formula	symmetry	case	method	surface energy [J/m²]
Sc6SiSe3S2	C2/m	(010) surface, 16.8 Å film	PET-OMAD-S (machine-learned potential)	1.1
BaPdCuGa	R3m	(11-20) surface, 4.4 Å film	DFT (PBEsol)	0.9